First-principles data

Task: estimate the r²SCAN+D3(BJ) result for monoclinic Mg2HgO3 (C2/m, No. 12).
Answer: mean atomic volume 11.1 Å³ per atom

Task: estimate the DFT-PBEsol result for orthorhombic Fe6CrMo2Mn3 (Immm, No. 71).
Answer: density of states within about 0.4 eV of the Fermi energy 0.970 states/eV per atom, spin polarization near EF 39.98 %, GH 94.46 GPa, Young's modulus (Voigt–Reuss–Hill average) 251.6 GPa, ω_max(Γ) of the simulation cell 303.2 cm-1 and largest single-site spin moment (m_max) 2.460 μB

Task: estimate the DFT (r2SCAN) result for In6AlGa3P4As6 (Pm).
Answer: mean atomic volume 25.1 Å³ per atom

Task: estimate the DFT (r2SCAN) result for As substituting for Nb (7-fold site) in Nb5Te4 (I4/m) (1 in 15) (remark: doubtful: the cells may differ in a second way, such as a distortion that only some of them made, so their differences needn't come from the stated change).
Answer: substitution energy 0.06 eV

Task: estimate the hybrid DFT (HSE06) result for the (010) surface of La5AuSn2 (Pbam) (12.8 Å film).
Answer: density of states within about 0.2 eV of the Fermi energy 0.450 states/eV per atom

Task: estimate the DFT (r2SCAN) result for the (001) surface of MgHf4N5 (I4/m) (8.9 Å film).
Answer: electron work function 1.72 eV

Q: What does PBEsol+DMFT give for a tetragonal FeCo4Al5(110) slab (P4/mmm, No. 123) (6.0 Å thick)?
A: The theoretical electronic band gap is 0.00 eV.

Q: What does DD-PBE0 give for a Se dopant on a S site (site 1 of 2) in monoclinic SrB2S4 (P2/m, No. 10) (1 of 16 replaced)?
A: The theoretical largest gap near EF is 3.748 eV and the theoretical HOMO-LUMO gap is 3.748 eV.

Q: What does PBEsol+D3 give for a Se dopant on a S site (site 4 of 5) in triclinic Ga8Te3S5 (P1, No. 1) (1 of 10 replaced) (remark: doubtful: it includes the strain energy of another functional's geometry)?
A: The substitution energy is 0.24 eV.

Q: What does hybrid DFT (HSE06) give for a neutral Sb vacancy (site 2 of 3) in orthorhombic Ga3AsSb2 (Pmm2, No. 25) (supercell of 24 atoms) (remark: doubtful)?
A: The total magnetic moment per cell is 0.500 μB and the largest single-site spin moment (m_max) is 0.074 μB.

Task: estimate the SOGGA result for monoclinic CaRu2S4O2 (C2, No. 5).
Answer: density of states within about 0.4 eV of the Fermi energy 0.634 states/eV per atom

Q: What does HSE12 give for neutral Ag on the Cu site in orthorhombic Ba4Ag3Cu (Pmm2, No. 25) (supercell of 32 atoms)?
A: The density of states within about 0.4 eV of the Fermi energy is 0.586 states/eV per atom.

Q: What does DFT (r2SCAN) give for a neutral Y vacancy in tetragonal YHfPt6 (P4/mmm, No. 123) (supercell of 32 atoms)?
A: The density of states within about 0.4 eV of the Fermi energy is 0.621 states/eV per atom.

Q: What does DFT-PBEsol give for trigonal Zr3Ta2AlC2 (P3m1, No. 156)?
A: The density of states within about 0.4 eV of the Fermi energy is 0.634 states/eV per atom.

Q: What does DFT (r2SCAN) give for neutral Ta on the W site in orthorhombic Ta5W (Cmmm, No. 65) (supercell of 24 atoms)?
A: The density of states within about 0.4 eV of the Fermi energy is 1.111 states/eV per atom.

Q: What does AM05 give for a Ga dopant on a Sn site (site 2 of 4) in monoclinic Sn4Si3Ge5 (Cm, No. 8) (12.5% Ga-doped)?
A: The density of states within about 0.4 eV of the Fermi energy is 0.134 states/eV per atom.